Calculated properties

Within SevenNet-l3i5+D3(BJ) (machine-learned potential), Cl6 Li1 Rb1 Sn1 (space group P312, #149) is found to have a bulk modulus of 16 GPa.

Within PET-MAD-S 1.6 (machine-learned potential), Cd3 Pb1 S3 Se1 (space group Cm, #8) is found to have a bulk modulus of 36 GPa.

N1 Zn1 Zr2 (space group R-3m, #166) was studied in PET-OMat-S (machine-learned potential), where its bulk modulus equals 117 GPa.

Cu1 Y3 Zn2 (space group P4/mmm, #123) was studied in DFT (r2SCAN), where its bulk modulus equals 68 GPa.